First-principles data

diamond cubic Si, Vac_Si–B_Si pair, q = -1, C3v | PBEsol at r²SCAN's lattice (remark: the ground state's spin is unsure) | mean bond length d_B–Si from the defect B to its 3 nearest Si atoms (64-atom host supercell) 2.029 Å
4H-SiC (P63mc), B on C's site next to Cl on C's site, 4H polytype, charge +2, Cs symmetry | PBEsol at r²SCAN's lattice | average distance between the defect B atom and 3 neighboring Si atoms 1.892 Å